Computed values

[RPBE] (0001)-oriented BiPdTe surface (P3m1) (remark: relaxed again to a volume 10% larger than its try's): adsorption energy of O by RPBE = 1.36 eV, adsorption energy of OH by RPBE = 0.49 eV, adsorption energy of O less that of OH by RPBE = 0.86 eV
[RPBE] (001)-oriented Ni29Al5P5 surface (P4mm): adsorption energy of O by RPBE = 0.30 eV, adsorption energy of N by RPBE = -0.20 eV, adsorption energy of N less that of O by RPBE = -0.50 eV
[RPBE] (301)-oriented Fe4Pt5 surface (I4/mmm): adsorption energy of O by RPBE = 0.30 eV, adsorption energy of CO by RPBE = -1.23 eV, adsorption energy of O less that of CO by RPBE = 1.52 eV
[RPBE] (0001)-oriented Zn2Ti3Nb2N4 surface (R-3m): adsorption energy of O by RPBE = -0.04 eV, adsorption energy of CO by RPBE = -0.27 eV, adsorption energy of O less that of CO by RPBE = 0.23 eV
[RPBE] SrRhO3 (Pnma), (100) surface: adsorption energy of O by RPBE = 1.95 eV, adsorption energy of OOH by RPBE = 3.37 eV, adsorption energy of O less that of OOH by RPBE = -1.42 eV
[RPBE] (111)-oriented gamma′-trinickel aluminide surface, slab: large: adsorption energy of O by RPBE = -0.06 eV
[RPBE] (001)-oriented MnCo5Pt4 surface (Cmcm), slab: large: adsorption energy of O by RPBE = 0.48 eV
[RPBE] (0001)-oriented PdSi9 surface (R-3m): adsorption energy of O by RPBE = -0.48 eV, adsorption energy of OH by RPBE = -1.45 eV, adsorption energy of O less that of OH by RPBE = 0.97 eV
[RPBE] (0001)-oriented Tl2MgRh3O8 surface (P6_3/mmc) (remark: relaxed again to a c axis 6% longer than its try's): adsorption energy of O by RPBE = 3.20 eV
[RPBE] KPtSn (Pnma), (101) surface (remark: relaxed again to a volume 8% larger than its try's): adsorption energy of O by RPBE = 0.24 eV, adsorption energy of CO by RPBE = -1.22 eV, adsorption energy of O less that of CO by RPBE = 1.46 eV
[RPBE] (10-10)-oriented IrPb surface (P6_3/mmc), slab: large: adsorption energy of O by RPBE = 0.55 eV, adsorption energy of OOH by RPBE = 4.02 eV, adsorption energy of O less that of OOH by RPBE = -3.48 eV
[RPBE] (010)-oriented CuPt3AlSn3Te4 surface (P1), slab: large: adsorption energy of O by RPBE = -0.18 eV, adsorption energy of CO by RPBE = -0.67 eV, adsorption energy of O less that of CO by RPBE = 0.49 eV
[RPBE] (120)-oriented Rh4SnBi surface (Pmn2_1): adsorption energy of O by RPBE = 0.98 eV, adsorption energy of CO by RPBE = -1.75 eV, adsorption energy of O less that of CO by RPBE = 2.74 eV
[RPBE] LiPt2Al (Fm-3m), (110) surface: adsorption energy of O by RPBE = 0.15 eV, adsorption energy of CO by RPBE = -1.22 eV, adsorption energy of O less that of CO by RPBE = 1.37 eV
[RPBE] (001)-oriented SmPt3Ge surface (P4mm): adsorption energy of O by RPBE = -0.29 eV, adsorption energy of CO by RPBE = -1.44 eV, adsorption energy of O less that of CO by RPBE = 1.15 eV
[RPBE] SnMo6Se8 (R-3), (10-11) surface: adsorption energy of O by RPBE = 0.70 eV
[RPBE] (110)-oriented MnSnSb2 surface (I-42d): adsorption energy of O by RPBE = 0.63 eV
[RPBE] (0001)-oriented kagome iron monostannide surface (P6/mmm): adsorption energy of O by RPBE = -0.15 eV
[RPBE] LaPt4Hg (F-43m), slab: large (remark: +0.88 eV and +0.32 eV on other faces): adsorption energy of O by RPBE = 0.77 eV
[RPBE] Fe2Pt3Al (P-3m1), (0001) surface, slab: large: adsorption energy of O by RPBE = 1.09 eV
[RPBE] (001)-oriented MgV6Cu7 surface (C2/m): adsorption energy of O by RPBE = 0.31 eV, adsorption energy of CO by RPBE = -0.78 eV, adsorption energy of O less that of CO by RPBE = 1.09 eV
[RPBE] (001)-oriented Nb6Ga5Ge2Si5 surface (Pmma), slab: large: adsorption energy of O by RPBE = 0.23 eV
[RPBE] (101)-oriented CuPt7Sn8Te8 surface (P1), slab: large: adsorption energy of O by RPBE = 0.63 eV, adsorption energy of CO by RPBE = -0.61 eV, adsorption energy of O less that of CO by RPBE = 1.24 eV
[RPBE] (10-10)-oriented hexagonal Ni3Sn surface: adsorption energy of O by RPBE = 0.81 eV, adsorption energy of OH by RPBE = 0.32 eV, adsorption energy of O less that of OH by RPBE = 0.50 eV
[RPBE] (023)-oriented alpha-Fe6Ga5 surface: adsorption energy of O by RPBE = -0.54 eV
[RPBE] (110)-oriented NiZn2 surface (C2/m) (remark: relaxed again to a volume 8% larger than its try's): adsorption energy of O by RPBE = 0.45 eV, adsorption energy of CO by RPBE = -1.10 eV, adsorption energy of O less that of CO by RPBE = 1.55 eV
[RPBE] (0001)-oriented Au2Al3Pb surface (P-3m1), slab: large: adsorption energy of O by RPBE = 1.05 eV
[RPBE] Fe3B2 (P4/mbm), (201) surface, slab: large: adsorption energy of O by RPBE = -0.77 eV
[RPBE] (001)-oriented Ni2Pd4AgAu3 surface (Pmma): adsorption energy of O by RPBE = 2.58 eV, adsorption energy of OOH by RPBE = 4.34 eV, adsorption energy of O less that of OOH by RPBE = -1.76 eV
[RPBE] (120)-oriented Pd4InAl surface (Pmn2_1): adsorption energy of O by RPBE = 0.31 eV, adsorption energy of CO by RPBE = -1.16 eV, adsorption energy of O less that of CO by RPBE = 1.47 eV
[RPBE] (111)-oriented Mn23B6 surface (Fm-3m): adsorption energy of O by RPBE = -1.46 eV, adsorption energy of C by RPBE = 0.96 eV, adsorption energy of C less that of O by RPBE = 2.42 eV
[RPBE] (010)-oriented Mn5Fe surface (Cmmm): adsorption energy of O by RPBE = -1.25 eV, adsorption energy of C by RPBE = 1.03 eV, adsorption energy of C less that of O by RPBE = 2.28 eV